Computed values

ωB97X-D3(BJ) predicts that the encounter complex in the gas-phase silyl-transfer reaction between MoI4 and SiHCl3 yielding Mo(SiCl3)I3 and HI (triplet spin state) has a d(Mo–I) for the bond broken by the reaction of 2.53 Å, a Mo–I Mayer BO (bond cleaved in the reaction) of 1.27, a d(H–Si) for the bond broken by the reaction of 1.46 Å, a H–Si Mayer BO (bond cleaved in the reaction) of 0.93, a Mo–Si distance (bond formed in the reaction) of 4.51 Å and a Mayer bond order (MBO) of the Mo–Si bond created during the reaction of 0.00.